First-principles data

formula; case; method; remark; mean optical permittivity
monoclinic (P21/c) HfO2 with In on 3.12% of the cation sites and Nb on 3.12% of the cation sites; stress-free, one quasi-random Hf30InNbO64 cell; r²SCAN; not checked against measurements; 4.60
ZrO2 in the tetragonal P42/nmc structure with Ga replacing 6.25% of the cations, charge-balanced by vacancies on 1.56% of the O sites; polar-phase (001) in-plane lattice, ε_∥ = 0%, this phase in its lowest-energy epitaxial orientation, single quasirandom Zr30Ga2O63 supercell; r²SCAN; not checked against measurements; 4.96